Simulation summary

## Bi2SbAs3 (Cm)
GGA-PBE results
mean distance from Sb to its 6 nearest neighbours: 3.138 Å
mean distance from Bi to its 6 nearest neighbours: 3.180 Å